DFT results

r2SCAN+U run on cubic K2NpTaO6 (No. 225) finished: mean Bader basin volume (K) = 16.9 Å³, mean Bader basin volume (Np) = 14.8 Å³, mean Bader basin volume (Ta) = 9.1 Å³, mean Bader basin volume (O) = 14.0 Å³
r2SCAN run on johachidolite (CaAlB3O7) finished: mean Bader basin volume (Ca) = 12.0 Å³, mean Bader basin volume (Al) = 3.2 Å³, mean Bader basin volume (B) = 1.2 Å³, mean Bader basin volume (O) = 11.9 Å³
r2SCAN+U run on tetragonal Sr2CuWO6 (No. 139) finished: mean Bader basin volume (Sr) = 16.2 Å³, mean Bader basin volume (Cu) = 8.4 Å³, mean Bader basin volume (W) = 8.2 Å³, mean Bader basin volume (O) = 12.7 Å³
r2SCAN run on orthorhombic Rb2YF5 (No. 62) finished: mean Bader basin volume (Rb) = 24.3 Å³, mean Bader basin volume (Y) = 12.3 Å³, mean Bader basin volume (F) = 16.2 Å³
r2SCAN+rVV10 run on ScAlSe3 (Ama2) finished: mean Bader basin volume (Sc) = 10.8 Å³, mean Bader basin volume (Al) = 6.3 Å³, mean Bader basin volume (Se) = 36.8 Å³
r2SCAN run on orthorhombic Pd5Cu6Au (No. 71) finished: mean Bader basin volume (Pd) = 15.6 Å³, mean Bader basin volume (Cu) = 10.8 Å³, mean Bader basin volume (Au) = 17.6 Å³
r2SCAN+rVV10 run on tetragonal ordered Sn0.5Si0.5Se2 (No. 112) finished: mean Bader basin volume (Sn) = 20.9 Å³, mean Bader basin volume (Si) = 8.5 Å³, mean Bader basin volume (Se) = 34.3 Å³
r2SCAN run on orthorhombic Hf2N2S (No. 71) finished: mean Bader basin volume (Hf) = 11.3 Å³, mean Bader basin volume (N) = 14.9 Å³, mean Bader basin volume (S) = 30.4 Å³
r2SCAN+U run on tetragonal Ba2CrTiO6 (No. 139) finished: mean Bader basin volume (Ba) = 19.8 Å³, mean Bader basin volume (Cr) = 7.0 Å³, mean Bader basin volume (Ti) = 7.0 Å³, mean Bader basin volume (O) = 11.8 Å³
r2SCAN run on tetragonal RuRhPd (No. 129) finished: mean Bader basin volume (Ru) = 13.4 Å³, mean Bader basin volume (Rh) = 14.0 Å³, mean Bader basin volume (Pd) = 14.7 Å³
r2SCAN run on orthorhombic RhPtB (No. 43) finished: mean Bader basin volume (Rh) = 13.8 Å³, mean Bader basin volume (Pt) = 16.5 Å³, mean Bader basin volume (B) = 6.3 Å³
r2SCAN run on monoclinic Y4W2Si3C3 (No. 15) finished: mean Bader basin volume (Y) = 14.6 Å³, mean Bader basin volume (W) = 15.6 Å³, mean Bader basin volume (Si) = 22.9 Å³, mean Bader basin volume (C) = 14.1 Å³
r2SCAN run on rhombohedral Ba2Pd6AgB (No. 166) finished: mean Bader basin volume (Ba) = 25.2 Å³, mean Bader basin volume (Pd) = 20.5 Å³, mean Bader basin volume (Ag) = 21.6 Å³, mean Bader basin volume (B) = 6.5 Å³
r2SCAN run on orthorhombic Pb2FePaO8 (No. 65) finished: mean Bader basin volume (Pb) = 13.9 Å³, mean Bader basin volume (Fe) = 8.0 Å³, mean Bader basin volume (Pa) = 15.8 Å³, mean Bader basin volume (O) = 13.9 Å³
r2SCAN+U run on tetragonal CoMnFeO4 (No. 91) finished: mean Bader basin volume (Co) = 11.2 Å³, mean Bader basin volume (Mn) = 7.8 Å³, mean Bader basin volume (Fe) = 7.5 Å³, mean Bader basin volume (O) = 12.3 Å³
r2SCAN+U run on monoclinic NaCa2PuO6 (No. 14) finished: mean Bader basin volume (Na) = 7.9 Å³, mean Bader basin volume (Ca) = 12.2 Å³, mean Bader basin volume (Pu) = 12.8 Å³, mean Bader basin volume (O) = 15.2 Å³